polar orthorhombic (Pca21) ZrO2, (011) film, +2% biaxial strain, single domain, axis 1 = long axis, axis 3 ∥ P (fluorite reference)
functional: PBEsol
remark: not checked against measurements
effective piezoelectric coefficient d33,f of a clamped film along the film normal: -3.18 pm/V

wz-Al0.67Sc0.33N with a cation-site Y concentration of 16.7%, (0001) film, biaxial strain ε = +2%, one Al24Sc16Y8N48 quasirandom cell, no domain walls
functional: LDA
remark: the same calculation in r2SCAN+rVV10 missed its lab check
effective piezoelectric coefficient d33,f of a clamped film along the film normal: 32.14 pm/V

polar orthorhombic (Pca21) Hf0.5Zr0.5O2 with Sc on 12.5% of the cation sites and compensating vacancies on 3.12% of the O sites, (111) film at 0% biaxial strain, one quasi-random Hf14Zr14Sc4O62 cell, single domain, axis 1 the long one and 3 along the polarization as counted from fluorite
functional: PBEsol
remark: not checked against measurements; functionals disagree widely
effective piezoelectric coefficient d33,f of a clamped film along the film normal: 1.37 pm/V

polar orthorhombic (Pca21) ZrO2 with Ba on 6.25% of the cation sites and compensating vacancies on 3.12% of the O sites, (111)-oriented film, ε = +2% (biaxial), one Zr30Ba2O62 special quasirandom structure, monodomain, x1 along the long cell axis, x3 along P referenced to fluorite
functional: PBEsol
remark: not checked against measurements; the polar phase is strongly distorted
effective piezoelectric coefficient d33,f of a clamped film along the film normal: 0.55 pm/V

polar orthorhombic (Pca21) ZrO2 with Sr on 3.12% of the cation sites and compensating vacancies on 1.56% of the O sites, (111)-oriented film, ε = +1% (biaxial), one Zr31SrO63 special quasirandom structure, monodomain, x1 along the long cell axis, x3 along P referenced to fluorite
functional: PBEsol
remark: not checked against measurements
effective piezoelectric coefficient d33,f of a clamped film along the film normal: -1.87 pm/V

wz-GaN with a cation-site Sc concentration of 50%, (0001) film, biaxial strain ε = +1%, one Ga24Sc24N48 quasirandom cell, no domain walls
functional: r²SCAN+rVV10
remark: this method missed its lab check
effective piezoelectric coefficient d33,f of a clamped film along the film normal: 24.57 pm/V

polar orthorhombic ZrO2 (S.G. 29, Pca21), 3.12% O site vacancies, uncompensated, epitaxial (111) film, -2% in-plane biaxial strain, Zr32O62 supercell, single domain, 1 = long axis, 3 = direction of P with fluorite as reference
functional: r2SCAN
remark: not checked against measurements
effective piezoelectric coefficient d33,f of a clamped film along the film normal: -3.41 pm/V

wz-AlN with a cation-site In concentration of 33.3%, (0001) film, biaxial strain ε = 0%, one Al32In16N48 quasirandom cell, no domain walls
functional: r2SCAN
remark: the same calculation in r2SCAN+rVV10 missed its lab check
effective piezoelectric coefficient d33,f of a clamped film along the film normal: 3.79 pm/V

wurtzite AlN with Mg on 16.7% of the cation sites and Hf on 16.7% of the cation sites, (0001) film at +1% biaxial strain, one quasi-random Al32Mg8Hf8N48 cell, single domain
functional: LDA
remark: the same calculation in r2SCAN+rVV10 missed its lab check
effective piezoelectric coefficient d33,f of a clamped film along the film normal: 15.88 pm/V

calcium- and silicon-codoped wurtzite AlN, with 16.7% and 16.7% of cation sites occupied, respectively, (0001) film, biaxial strain ε = -1%, one Al32Ca8Si8N48 quasirandom cell, no domain walls
functional: PBEsol
remark: the same calculation in r2SCAN+rVV10 missed its lab check; functionals disagree widely
effective piezoelectric coefficient d33,f of a clamped film along the film normal: 3.39 pm/V

polar orthorhombic (Pca21) Hf0.5Zr0.5O2 with Ge on 6.25% of the cation sites and Ti on 6.25% of the cation sites, at zero stress, single quasirandom Hf14Zr14Ge2Ti2O64 supercell without domain walls, tensor axes: 1 long axis, 3 along P (P = 0 in fluorite)
functional: HSE06
remark: not checked against measurements; the polar phase is strongly distorted; functionals disagree widely
thin-film piezoelectric coefficient d33,f along c, substrate-clamped: -9.76 pm/V

polar orthorhombic (Pca21) Hf0.5Zr0.5O2 with Sr on 3.12% of the cation sites and compensating vacancies on 1.56% of the O sites, (111) film at +3% biaxial strain, one quasi-random Zr16Hf15SrO63 cell, single domain, axis 1 the long one and 3 along the polarization as counted from fluorite
functional: r²SCAN+rVV10
remark: not checked against measurements; functionals disagree widely
effective piezoelectric coefficient d33,f of a clamped film along the film normal: 3.18 pm/V